{"formula": "organosilicate glass (SiCOH) with 25% of its bridges as Si-CH2-Si (Si32C16O48H32 model)", "case": "reaction Si-C + CH3OH → Si-OCH3 + H-C of one molecule with one Si-C bond, initial state with the molecule next to the bond, one site chosen for a low-lying TS, bond length 1.86 Å, attacked Si neighbors: 3 O + 1 C, leaving C neighbors: 2 H + 2 Si, angles to the bond: 108°, 111°, 114°", "xc": "r²SCAN+rVV10", "remark": "the glass is a bond-switching model", "Bader charge of the attacked Si [e]": 3.15, "Bader charge of the leaving C [e]": -1.51, "Bader charge of the molecule's O [e]": -1.21, "Bader charge of the transferred H [e]": 0.64}
{"formula": "bare β-Si3N4(0001)", "case": "Ru atom (bonded to 7 C, and to N and Si of the surface) of intact adsorbed Ru(EtCp)2, coverage 0.67 per nm²", "xc": "HSE06 ΔSCF on r²SCAN+rVV10 geometries", "remark": "its lab check passed, but had no case like this; the surface is metastable, as it has a lower form; partly dissociated, with a bond stretched by over 18%; its calibration, in a metal, may not carry over; less sure for a transition metal in a compound", "core-level Ru 3d5/2 binding energy (from the vacuum level of the adsorbate-free surface, calibrated to one measured line) [eV]": 286.54}
{"formula": "CH3CH2I on Ru(0001) with 1.3 cod nm⁻² preadsorbed", "case": "1.59 nm² cell, cod: 1,5-cyclooctadiene", "xc": "rev-vdW-DF2", "net Bader charge on the adsorbate [e]": 0.02, "work function change on adsorption [eV]": -0.30, "highest harmonic wavenumber of the adsorbate [cm-1]": 3030}
{"formula": "pre-reaction complex of the gas-phase protolysis W(NH2)2F4 + NH3 → W(NH2)3F3 + HF", "case": "2S+1 = 1", "xc": "r²SCAN-D4//ωB97X-D3(BJ)", "remark": "not checked against measurements", "enthalpy at 298 K relative to the separated reactants [kJ/mol]": -57.4}
{"formula": "the reaction SiCl4* → SiCl3* + Cl* on Si-terminated Mo3Si(110) precovered with 14.8 F per nm²", "case": "1.35 nm² cell", "xc": "harmonic transition-state theory on RPBE//rev-vdW-DF2", "remark": "the surface itself rearranges; the layer has a lower arrangement that the search missed; the barrier may be too high, as the path starts above the reactants' lowest state; the layer rearranges into a higher form than its reference, and a lower one may exist; may include a further rebuilding of the surface; no saddle was found on the path; the reactant is unbound in this method, so this means little", "log10 of the forward rate constant in s⁻¹ (200 °C)": -25.0, "log10 of the forward rate constant in s⁻¹ (300 °C)": -18.4, "log10 of the forward rate constant in s⁻¹ (400 °C)": -13.7}
{"formula": "clean Rh(111)", "case": "band of the C-O stretch of CO bonded to Ni (one mode per cell) at the reacting site after the step Ni(CO)4 → Ni(CO)3* + CO*, 1.0 nm² per periodic cell", "xc": "rev-vdW-DF2", "remark": "not checked against measurements; the product may have lower forms", "infrared intensity (per cell, field normal to the surface) [km/mol]": 440}
{"formula": "[RuO2(C4H4O6)(H2O)]⁰(aq)", "case": "trigonal bipyramidal, triplet, ligand bound by 1 alcohol O and 1 carboxyl O, protonated at alcohol O and carboxyl O; ligand, in any protonation state: L-tartrate", "xc": "B3LYP-D4/C-PCM with no outer waters", "highest harmonic wavenumber [cm-1]": 3768}
{"formula": "initially clean W(110) carrying 7.1 Cl per square nanometre", "case": "one impact of a neutral 25 eV Ar atom, incident along the normal, aimed at a point 0.1 Å from the highest atom, which is Cl, on a line that passes 0.08 Å from Cl 1.9 Å above the top and 1.30 Å from W 0.1 Å below the top, slab at 0 K, depths below the host's highest atom, negative above it", "xc": "r²SCAN molecular dynamics", "remark": "one trajectory, not a mean", "gain in potential energy (at 78.7 fs) [eV]": 9.76, "gain in potential energy (at 104.5 fs) [eV]": 13.99, "gain in potential energy (at 125.9 fs) [eV]": 14.99, "gain in potential energy (at 148.3 fs) [eV]": 15.61, "gain in potential energy (at 170.6 fs) [eV]": 14.57, "gain in potential energy (at 192.9 fs) [eV]": 12.28}
{"formula": "cubic RuAl", "sg": "Pm-3m, #221", "case": "(110) cleavage through a layer of substitutional Al on Ru sites, Al at 1.99 per nm² = 1 per 4 primitive 2D cells, no net cell charge, cleavage between planes spaced 2.11 Å, both sides ending in Ru and Al", "xc": "r²SCAN", "remark": "not checked against measurements; r2SCAN probably overstates the clean faces' magnetism", "change in the rigid work of separation per Al atom (from the pure crystal's) [eV]": -0.79, "peak traction (in rigid separation) [GPa]": 33.4, "relative change in the peak traction (from the pure crystal's) [%]": -5.6}
{"formula": "cubic HfN", "sg": "Fm-3m, #225", "case": "niobium-on-hafnium substitution, element-rich limits at μ_i = μ_i(pure element) or where a vacancy formation energy reaches zero, other compounds neglected", "xc": "r²SCAN", "remark": "not checked against measurements", "solution energy (Hf-rich, Nb from bulk Nb) [eV]": 0.80, "solution energy (N-rich, Nb from bulk Nb) [eV]": -0.09}
{"formula": "uncharged 180° DW, SnS-type monolayer SnGeSe2, top Ge+Se, bottom Sn+Se", "case": "started on a row with a lower metal, two walls per 10 cells", "xc": "LDA", "remark": "not checked against measurements; the wall may be at a saddle, and functionals differ widely", "wall energy (negative if stripes are preferred) [meV/Å]": 28.48, "wall width (from the steepest gradient between rows) [Å]": 6.9, "peak polar displacement between the walls as a share of the uniform layer's": 0.98}
{"formula": "the reaction Cu(hfac)* → Cu* + hfac* on Al/Cu-terminated θ-CuAl2(101)", "case": "hfac: hexafluoroacetylacetonate", "xc": "rev-vdW-DF2", "remark": "the saddle has no imaginary mode on a rigid slab; the surface itself rearranges; the barrier may be far too high, as the path may not begin at the reactant's lowest pose", "Cu-O distance in the transition state (breaking bond) [Å]": 2.44, "net Bader charge on the adsorbate in the transition state [e]": -2.02, "zero-point correction to the forward barrier [eV]": 0.01}
{"formula": "cubic In2O3", "case": "interstitial oxygen adjacent to a tin-on-indium substitution, charge 0, spin 1/2, on the In site with 6 O at a mean 2.19 Å, about C1 symmetry, nucleus: In with 6 O at 2.09 to 2.21 Å, 3.84 Å from the atom with the most spin", "xc": "HSE", "remark": "this charge is never the stable one; the isotropic part lacks core polarization", "principal ¹¹⁵In hyperfine value (smallest in size) [MHz]": -33.6, "principal ¹¹⁵In hyperfine value (middle in size) [MHz]": -44.9, "principal ¹¹⁵In hyperfine value (largest in size) [MHz]": -45.2}
{"formula": "cubic Sc2O3", "case": "interstitial hydrogen atom adjacent to a zirconium-on-scandium substitution, net charge 0, at the Sc lattice position having 6 O atoms 2.08 to 2.16 Å away", "xc": "r²SCAN", "remark": "such values missed their lab check", "initial-state O 1s binding-energy shift from the perfect crystal (one atom 3.2 Å from the defect's centre, the 3rd highest in value of 3 sorts there) [eV]": -0.14, "initial-state O 1s binding-energy shift from the perfect crystal (one atom 3.2 Å from the defect's centre, the 2nd highest in value of 3 sorts there) [eV]": -0.01, "initial-state O 1s binding-energy shift from the perfect crystal (one atom 3.2 Å from the defect's centre, the highest in value of 3 sorts there) [eV]": 0.13}
{"formula": "bare a-Al2O3", "case": "O atom (in C2H3O2; bonded to C, and to Al of the surface) of reacted acetic acid (split into C2H3O2 (on Al) and H (on O)), adsorbed at a surface density of 0.90 × 10¹⁴ per cm²", "xc": "r²SCAN ΔSCF on r²SCAN+rVV10 geometries", "remark": "not checked against measurements; one small patch, and a learned potential made the glass; other products may be lower", "core-level O 1s binding-energy shift (relative to O bonded to C in gaseous AcOH) [eV]": -0.13, "initial-state part of the O 1s shift (relative to O bonded to C in gaseous AcOH) [eV]": 0.94, "final-state (screening) part of the O 1s shift (relative to O bonded to C in gaseous AcOH) [eV]": -1.07}
{"formula": "decomposition of surface-bound CH3CH2OH to surface-bound CH3CH2O and H on Mo(110) with 4.5 coadsorbed N(CH3)2 per nm²", "case": "slab cell with a surface area of 1.12 nm²", "xc": "RPBE//rev-vdW-DF2", "remark": "the layer rearranges into a higher form than its reference, and a lower one may exist; any barrier to entering the layer is left out", "energy of the transition state relative to the gas-phase reactant [eV]": 1.17}
{"formula": "orthorhombic TiSi", "sg": "Pnma, #62", "case": "freestanding 2.93-nm-thick (100)-oriented thin film, 36 atomic planes, Ti termination top and bottom, bulk-truncated d_12(Ti–Si) = 0.86 Å, 300 K, I ∥ [010]", "xc": "PBEsol on rescaled r²SCAN geometries", "remark": "not checked against measurements", "ballistic conductance per width (Fermi level shifted by -0.2 eV) [G₀/nm]": 11.3, "ballistic conductance per width (Fermi level shifted by -0.1 eV) [G₀/nm]": 9.29, "ballistic conductance per width (Fermi level shifted by +0.1 eV) [G₀/nm]": 8.22, "ballistic conductance per width (Fermi level shifted by +0.2 eV) [G₀/nm]": 9.89}
{"formula": "Al-for-Si substitution at the NiSi2(111)/3C-SiC(111) coincidence-lattice interface with Si/Si terminations", "case": "substituting for Si 2.4 Å from the interface plane, one solute atom per 1.13 nm², matched at 9:13 surface cells, rotated by 13.9°, SiC strained by 2.9% and 2.9%", "xc": "r²SCAN", "remark": "not checked against measurements; an idealized interface, with no sites tried inside the SiC", "segregation energy from a substitutional site in bulk NiSi2 (negative if bound) [eV]": 0.21}
{"formula": "antimonselite (Sb2Se3)", "case": "palladium-on-antimony substitution, Wyckoff 4c, CN = 5 (Se), d_avg = 2.84 Å, μ_i = μ_i(elemental phase)", "xc": "r²SCAN+rVV10 with HSE06 band edges", "remark": "not checked against measurements", "formation energy with Fermi level in mid gap [eV]": 0.83, "most stable charge with Fermi level in mid gap [e]": -1}
{"formula": "reaction SiH3CH3* → SiH2CH3* + H* on Si-terminated C54-TiSi2(111) precovered with 3.9 (Cp) per nm²", "case": "slab cell with a surface area of 1.82 nm²", "xc": "rev-vdW-DF2", "remark": "this method missed its lab check on clean surfaces' barriers; the layer has a lower arrangement that the search missed", "activation barrier from the adsorbed reactant [eV]": 0.84, "energy of the transition state relative to the gas-phase reactant [eV]": 0.52}
{"formula": "beta-Ga2O3", "case": "interstitial oxygen adjacent to a titanium-on-gallium substitution, charge 0, spin 1/2, on the Ga site with 6 O at a mean 2.00 Å, about C1 symmetry, nucleus: Ga with 6 O at 1.88 to 2.14 Å, 3.35 Å from the atom with the most spin", "xc": "r²SCAN on HSE06 geometries", "remark": "this charge is never the stable one", "quadrupole coupling eQVzz/h of ⁶⁹Ga [MHz]": -19.6, "net spin on the atom (in its Voronoi cell) [electrons]": -0.001}
{"formula": "Hf0.5Zr0.5O2/SiO2/Si(001)", "case": "Hf atom (bonded to 5 O at 1.98 to 2.48 Å; 1.9 Å from the defect's centre; 0.8 Å into the amorphous SiO2 from the SiO2/Hf0.5Zr0.5O2 interface nearest the channel's lower face) at an O vacancy (charge 0; 0.1 Å into the amorphous SiO2 from the SiO2/Hf0.5Zr0.5O2 interface nearest the channel's lower face) in a stack", "xc": "r²SCAN ΔSCF on HSE06 geometries", "remark": "atoms' shifts narrowly missed their lab check; one small model of the interface; without the defect, a final state kept from drawing electrons into an empty level; a final state kept from drawing electrons into an empty level; the frozen core made Hf's shifts 21% too large in test molecules", "core-level Hf 4f binding-energy shift (relative to the same atom without the defect) [eV]": -1.14}
{"formula": "2H-AlN", "case": "palladium-on-aluminum substitution, charge state -3", "xc": "r²SCAN", "distance from Pd to N (the 2 nearest N) [Å]": 2.19, "stretching force constant between Pd and N (the 2 nearest N) [eV/Å²]": 5.6, "distance from Pd to N (the 3rd to 4th nearest N) [Å]": 2.40, "stretching force constant between Pd and N (the 3rd to 4th nearest N) [eV/Å²]": 2.3}
{"formula": "diamond cubic Si", "case": "interstitial silicon adjacent to substitutional antimony, spin-polarized, total moment 1 μB at charge state +2 and 0 μB at charge state +1", "xc": "HSE06 + one-dimensional multiphonon theory", "remark": "it has rearranged away from the named sites; the pair isn't bound at some charges; from an extrapolated curve; other routes probably dominate; such values missed their lab check badly, and real capture can be far faster", "direct multiphonon capture cross-section at 300 K (hole capture at charge +1) [cm²]": 2e-18, "direct multiphonon capture cross-section at 150 K (hole capture at charge +1) [cm²]": 8.5e-19, "direct multiphonon capture cross-section at 450 K (hole capture at charge +1) [cm²]": 2.5e-18, "direct multiphonon capture coefficient at 300 K (hole capture at charge +1) [cm³/s]": 3e-11, "activation energy of the capture cross-section near 300 K (hole capture at charge +1) [eV]": 0.02}
{"formula": "cubic Y2O3", "sg": "Ia-3, #206", "case": "calcium-on-yttrium substitution adjacent to an aluminum-on-yttrium substitution, charge 0, spin 1/2, on the Y site with 6 O at a mean 2.28 Å and the Y site with 6 O at a mean 2.28 Å, about C1 symmetry, nucleus: O with 1 Al at 1.88 Å and 3 Y at 2.40 to 2.59 Å, 2.72 Å from the atom with the most spin", "xc": "HSE", "remark": "a lower, rearranged state exists", "isotropic ¹⁷O hyperfine coupling a [MHz]": -13.4, "axial ¹⁷O hyperfine coupling b (A∥ = a + 2b) [MHz]": -16.4, "quadrupole coupling eQVzz/h of ¹⁷O [MHz]": -2.47, "field-gradient asymmetry η": 0.58, "net spin on the atom (in its Voronoi cell) [electrons]": 0.096, "net s spin on the atom (in its PAW sphere) [electrons]": 0.002}
{"formula": "a regular Si-Si bond near the interface of SiO2 on relaxed Si0.5Ge0.5(001)", "case": "0.7 Å into the Si0.5Ge0.5 from interface 2, total charge 0, reaction: Si-Si + H2O → Si-OH + H-Si", "xc": "HSE", "remark": "one path at one site in one model; not checked against measurements", "energy of the initial state relative to the neutral site alone and H2O in the gas [eV]": 0.26, "energy of the transition state relative to the neutral site alone and H2O in the gas [eV]": 2.14, "energy of the final state relative to the neutral site alone and H2O in the gas [eV]": 0.55}
{"formula": "reaction of SiF3(OGa(OH)2(H2O)) with H2O in water to yield SiF3(OH) and Ga(OH)3(H2O)", "case": "pure water as a continuum only, non-dissociated solutes at 1 mol/L", "xc": "DLPNO-CCSD(T)/CBS//B3LYP-D4 plus ωB97M-V/SMD solvation", "remark": "checked against only a few measurements", "Gibbs energy of reaction at 25 °C [kJ/mol]": 20.6}
{"formula": "cleavage of the SiH2-Si backbond by NH2O⁻ in water on an edge of the H-capped Si10 cage model of Si(100)", "case": "associative attack at 1 molar etchant, with 3 more water molecules included explicitly", "xc": "PBE0-D3(BJ)/SMD//B3LYP-D4", "remark": "this method missed its lab check", "Gibbs energy of the reactant complex relative to the separated reactants (25 °C) [kJ/mol]": 32.4, "Gibbs energy of the first transition state relative to the separated reactants (Si-O forms, 25 °C) [kJ/mol]": 33.3, "Gibbs energy of the first intermediate relative to the separated reactants (adduct, 25 °C) [kJ/mol]": 5.4, "Gibbs energy of the second transition state relative to the separated reactants (Si-Si breaks, 25 °C) [kJ/mol]": 49.1, "Gibbs energy of the second intermediate relative to the separated reactants (with the bond broken and a new group on the center, 25 °C) [kJ/mol]": 14.5, "Gibbs energy of the third intermediate relative to the separated reactants (with the bond broken and a new group on the center, 25 °C) [kJ/mol]": 56.0}
{"formula": "m-HfO2", "case": "indium-on-hafnium substitution adjacent to a fluorine-on-oxygen substitution, charge -1, spin 1/2, on the O site with 3 Hf at a mean 2.08 Å, about C1 symmetry, nucleus: In with 6 O at 2.16 to 2.41 Å and 1 F at 2.28 Å, part of the defect and with the most spin", "xc": "PBEsol on HSE06 geometries", "remark": "this charge is never the stable one; the sign means little, as η is near 1", "quadrupole coupling eQVzz/h of ¹¹⁵In [MHz]": -93.5}
{"formula": "gaseous Sn(CH3CH(CH3)O)Cl", "xc": "ωB97X-D3(BJ)", "dipole moment [D]": 1.73}
{"formula": "amorphous multicomponent oxide with In, Ga and Zn cations in a mole ratio of 1:4:1", "case": "In atom (bonded to 5 O; 3.98 Å from the defect) at interstitial H (charge -1; as H on metal; nearest metals In at 1.9 Å, Ga at 1.9 Å, Zn at 2.6 Å, Ga at 2.8 Å and Zn at 3.1 Å)", "xc": "LAK on r²SCAN geometries", "remark": "such values missed their lab check, which had only other elements; a learned potential made the glass; usually not the lowest form at this charge; includes a lasting rearrangement of the glass", "quadrupole coupling C_Q of ¹¹⁵In [MHz]": 125}
{"formula": "wurtzite GaN", "sg": "P63mc, #186", "case": "zinc-on-gallium substitution adjacent to a magnesium-on-gallium substitution, minimum-energy configuration at every charge state", "xc": "HSE", "remark": "the pair may not be bound; its two charges lie on unlike sites or axes; not checked against measurements", "transition level above the valence band top at a hydrostatic volume change of -1.5% (-1/-2) [eV]": 1.071, "transition level above the valence band top at a hydrostatic volume change of +1.5% (-1/-2) [eV]": 1.052, "transition level above the valence band top at -2% biaxial strain in the (001) plane (-1/-2) [eV]": 1.104, "transition level above the valence band top at +2% biaxial strain in the (001) plane (-1/-2) [eV]": 0.896, "transition level above the valence band top at -1% strain under uniaxial stress along [100] in the most favourable orientation (-1/-2) [eV]": 1.072, "transition level above the valence band top at +1% strain under uniaxial stress along [100] in the most favourable orientation (-1/-2) [eV]": 1.043}